Simulation summary

Formula, System, Theory, Remark, "log10 of the site-normalised net rate (s⁻¹) at 150 °C, parallel reactions not considered", "log10 of the site-normalised net rate (s⁻¹) at 250 °C, parallel reactions not considered", "log10 of the site-normalised net rate (s⁻¹) at 350 °C, parallel reactions not considered"
a-Si3N4 with 4.3 NH2/nm² and 4.3 NH/nm², "reaction Ru(tmm)(CO)3 → Ru(tmm)(CO)2* + CO (Ru(tmm)(CO)3 = tricarbonyl(trimethylenemethane)ruthenium) at a full inhibitor layer of acetic acid (bound by AcOH + NH2* → C2H3O2* + NH3; 4.3 per nm²), 1.16 nm² cell, gas at 10 Pa", transition-state theory on ωB97M-V//r2SCAN+rVV10, "not checked against measurements; a spectator ligand has slipped on or left its metal; from a constrained structure, not a true saddle; its edge-sharing tetrahedra may be unusually reactive; one patch of a glass that a learned potential made; the constraint may raise the top; the slab has a lower form; the true top may be higher; with estimated vibrations", -17.8, -14.5, -12.2